We ran LDA on Fe3Rh2 (space group No. 123) and found that its calculated band gap is 0.00 eV. When Ni2AgCu5 (space group No. 12) ((010) biaxial strain, ε_∥ = +2%, ε_⊥ = 0) is calculated with GGA-PBEsol, the spin polarisation near the Fermi level is -5.45 %, the largest spin moment on one atom is 0.090 μB and the mean in-plane stress, positive in tension is 6.950 GPa. We ran HSE on Mg3Zn3S5Se (space group No. 1) (+2.4% axial strain along [100] at fixed cross-section) and found that its calculated smallest direct gap is 3.554 eV, its energy relative to the unstrained cell is 3.615 meV/atom and its uniaxial stress, positive in tension is 2.351 GPa. We ran SG4 on MgPbSn2Se4 (space group P2/m) (+5.4% shear strain between [100] and [010]) and found that its energy relative to the unstrained cell is 6.526 meV/atom and its shear stress is 1.541 GPa. When PbTe3 (space group No. 129) is calculated with SG4, the calculated band gap is 0.00 eV. When Sr2Pd3Sb4 (space group P-4m2) (on the lattice of Sr2Ni3Sb4) is calculated with HSE, the calculated band gap is 0.00 eV. When Tl2WBr6 (space group No. 225) is calculated with HSE, the volume is 31.7 Å³ per atom. We ran r²SCAN on Fe3Si2 (space group No. 166) (ε_biax = -1.5% in the (0001) plane) and found that its net magnetic moment is 1.22 μB per atom. We ran TASK on NaRuBi2O6 (space group No. 146) and found that its density of states within about 0.2 eV of the Fermi level is 0.531 states/eV per atom. We ran HISS on SrMg2Ag2 (space group I4/mmm) and found that its calculated band gap is 0.00 eV. When Hg2Be3Se3Te2 (space group No. 8) is calculated with r²SCAN, the mean electron effective mass is 0.15 electron masses. When HfTi4MoSi4 (space group P4/m) (+2.4% uniaxial strain along [110], other dimensions held) is calculated with OFR2, the density of states within about 0.2 eV of the Fermi level is 0.477 states/eV per atom. When Y3AsS (space group No. 11) is calculated with LDA, the density of states within about 0.2 eV of the Fermi level is 0.712 states/eV per atom. We ran HSEsol on ordered Mg0.75Hg0.25Se (space group No. 25) (at the lattice parameters of Cd3HgSe4) (remark: doubtful) and found that its hole mass (harmonic mean over directions) is 0.699 m_e. When Fe5Si (space group No. 189) (ε_biax = +1% in the (0001) plane) is calculated with GGA-PBEsol, the net magnetic moment is 0.72 μB per atom. When Zr2Al3 (space group No. 43) ((001) biaxial strain, ε_∥ = -3%, ε_⊥ = 0) is calculated with GGA-PBEsol, the reflectance at 589 nm is 52.27 %, the refractive index at 589 nm is 3.653, the extinction coefficient at 589 nm is 2.994, the refractive index at 193 nm is 1.619 and the extinction coefficient at 193 nm is 2.799. We ran HSE06+D3 on GeI3 (space group No. 148) and found that its calculated band gap is 2.89 eV. We ran HSE on Y2SO6 (space group No. 121) and found that its formation energy is -2.87 eV per atom. When TiCr5Ga2 (space group No. 115) is calculated with PET-OMat-S (machine-learned potential), the volume is 12.7 Å³ per atom. We ran r²SCAN on PbHg2Te3 (space group No. 164) (under an applied pressure of 1 GPa) and found that its lattice constant a is 4.386 Å, its lattice constant c is 10.68 Å, its density is 9.252 g/cm³, its mean distance to the nearest neighbour is 3.072 Å, its shortest distance from Te to its first shell of neighbours is 3.037 Å and its longest distance from Te to its first shell of neighbours is 3.180 Å. We ran HSE on Ga5Al2Sb7 (space group No. 119) and found that its lattice constant a is 4.349 Å, its lattice constant c is 42.95 Å, its density is 5.130 g/cm³, its mean distance to the nearest neighbour is 2.660 Å, its shortest distance from Sb to its first shell of neighbours is 2.658 Å and its longest distance from Sb to its first shell of neighbours is 2.668 Å. When Ta5VPt2 (space group P-4m2) (spins alternating (110) planes) is calculated with TM, the density of states within about 0.4 eV of the Fermi level is 1.015 states/eV per atom and the largest spin moment on one atom is 0.442 μB. When YSi3 (space group No. 139) is calculated with MACE-MPA-0 (machine-learned potential), the elastic constant C44 is 52.56 GPa, the Poisson's ratio (Hill average) is 0.282, the longitudinal speed of sound in a polycrystal is 6.263 km/s, the transverse speed of sound in a polycrystal is 3.451 km/s and the elastic Debye temperature is 439.7 K. When CoZn (space group No. 59) (at the lattice parameters of PdZn) is calculated with HISS, the net magnetic moment is 0.90 μB per atom. We ran PET-OMat-S (machine-learned potential) on Mn4FePtNi4 (space group No. 83) and found that its shear modulus (Hill average) is 36.36 GPa, its Young's modulus (Hill average) is 101.5 GPa, its elastic constant C11 is 241.8 GPa, its elastic constant C12 is 112.2 GPa, its elastic constant C13 is 151.4 GPa and its elastic constant C33 is 164.1 GPa. When Sn2Zn2SeTe3 (space group P3m1) is calculated with r2SCAN+rVV10, the volume is 34.7 Å³ per atom. When CaRu4Sb12 (space group Im-3) is calculated with r²SCAN (remark: doubtful: the average over energy may be far from the value at the Fermi level itself, and can even change the other way), the density of states within about 0.4 eV of the Fermi level is 0.630 states/eV per atom. When MgC2 (space group P42/mnm) (-0.75% biaxial strain in the (110) plane) is calculated with PET-MAD-S 1.6 (machine-learned potential), the volume is 12.7 Å³ per atom. We ran r²SCAN on ordered CuBS0.5Se1.5 (space group No. 5) (C2-ordered, unlike-pair fraction 42%) and found that its volume is 16.2 Å³ per atom. When SnSi6C3Ge4 (space group No. 160) is calculated with SOGGA, the density of states within about 0.4 eV of the Fermi level is 0.110 states/eV per atom. When BeSnZnSe3 (space group No. 156) is calculated with r²SCAN (remark: doubtful: it relaxed to a cell whose proportions differ from the given one's by over 8%), the volume is 26.5 Å³ per atom. We ran rev-vdW-DF2 on HfTaSe4 (space group No. 164) (ε_biax = +0.5% in the (0001) plane) and found that its volume is 23.4 Å³ per atom.